Computed values

Crystal; Symmetry; System; Functional; Electrons' deformation potential [eV]
Zn₄SiO₆; #122; temperature: 300, bands: hse06, carriers: electrons, doping: 19; strained cells' levels (r2SCAN, without spin-orbit coupling); 4.2